First-principles data

Task: estimate the r²SCAN result for a random alloy of Ni3Ge0.5Fe0.5 (space group Pm-3m).
Answer: mixing energy 19.1 meV/atom, regular-solution coefficient of the mixing energy 0.305 eV per shared site, net spin magnetization 0.77 Bohr magnetons per atom, calculated density 9.10 g/cc and departure of the cell volume from Vegard's law (positive if larger) 0.3 %

Q: What does r²SCAN+rVV10 give for the dilute limit of Mg doping in InBi intermetallic (space group P4/nmm, #129) (remark: it replaces In)?
A: The solution energy E_sol at solute saturation is 0.38 eV and the solute-induced volume change is -2.0 Å³ per solute atom.

Task: estimate the HSE06 result for a substitutional Al impurity next to a substitutional Al impurity (Al_Ge–Al_Ge) in diamond-cubic Ge (space group Fd3̄m, #227).
Answer: association energy (E_F = E_v + E_g/2, energy released on pairing) -0.82 eV and association energy (n-type limit, E_F = E_c, energy released on pairing) -0.82 eV

Task: estimate the r²SCAN result for a (101̄0) slab of thulium silver silicide (TmAgSi) (space group P6̄2m, #189) (terminated by half a layer of TmAgSi, with Ag beneath).
Answer: isotropic part of the surface stress tensor (positive for tension) 0.4 N/m